Calculated properties

PBE predicts that an ultrathin sheet of Si3C5 has an electron affinity (EA) of 3.45 eV.